* Li2RhSi2 (I4/mmm): DFT-r2SCAN D_calc 4.24 g/cc, formation energy with respect to competing phases 420 meV atom⁻¹, E_coh 3.73 eV per atom, D(EF) 0.26 per eV per atom
* Yb2Ge (Fm-3m): DFT-r2SCAN D_calc 8.08 g/cc, formation energy with respect to competing phases 45 meV atom⁻¹, E_coh 3.32 eV per atom, D(EF) 1.68 per eV per atom
* In5Sn3 (Cmcm): DFT-r2SCAN D_calc 6.42 g/cc, E_coh 2.66 eV per atom, D(EF) 0.37 per eV per atom
* rock-salt SnS (Fm-3m): vdW-DF3-opt2 D_calc 5.10 g/cc, formation energy with respect to competing phases 46 meV atom⁻¹, D(EF) 0.01 per eV per atom [measured: SnS (orthorhombic, Pnma): density = 5.08 g/cm³]
* ZrNbC2 (R-3m): DFT-PBEsol D_calc 7.33 g/cc, D(EF) 0.31 per eV per atom
* Sc3OsC4 (Immm): DFT-PBEsol D_calc 6.87 g/cc, D(EF) 0.32 per eV per atom
* kawazulite (Bi2Te2Se): r²SCAN+D4 D_calc 7.48 g/cc, formation energy with respect to competing phases -12 meV atom⁻¹ [measured: density = 8.08 g/cm³ (kawazulite, calculated from X-ray cell)]
* β-LiPb: r²SCAN+rVV10 D_calc 8.15 g/cc, formation energy with respect to competing phases -28 meV atom⁻¹, E_coh 2.67 eV per atom, D(EF) 0.32 per eV per atom
* V2FeH2 (I4/mmm): DFT-r2SCAN D_calc 5.85 g/cc, E_coh 3.89 eV per atom, D(EF) 0.43 per eV per atom
* NaCaSb (Pnma): DFT-r2SCAN D_calc 3.52 g/cc, formation energy with respect to competing phases -31 meV atom⁻¹, E_coh 2.87 eV per atom
* AgBr2 (C2/m): DFT (LDA) D_calc 5.85 g/cc, D(EF) 0.53 per eV per atom
* Hg4B6O13 (I-43m): DFT-r2SCAN D_calc 7.26 g/cc, formation energy with respect to competing phases 71 meV atom⁻¹, E_coh 5.07 eV per atom
* Mg3Zn (Cmcm): DFT-r2SCAN D_calc 2.87 g/cc, formation energy with respect to competing phases 10 meV atom⁻¹, E_coh 1.70 eV per atom, D(EF) 0.34 per eV per atom [measured: Mg3Zn (amorphous): density = 2.65 g/cm³ (metallic glass)]
* ThIn2 (P6/mmm): DFT-r2SCAN D_calc 9.51 g/cc, formation energy with respect to competing phases 78 meV atom⁻¹, E_coh 3.98 eV per atom, D(EF) 0.52 per eV per atom
* BaSrZnWO6 (F-43m): r²SCAN+rVV10 D_calc 7.37 g/cc, formation energy with respect to competing phases 13 meV atom⁻¹, E_coh 5.89 eV per atom
* Zn5O4Cl2 (P-4m2): r²SCAN+rVV10 D_calc 4.81 g/cc, formation energy with respect to competing phases 39 meV atom⁻¹, E_coh 3.60 eV per atom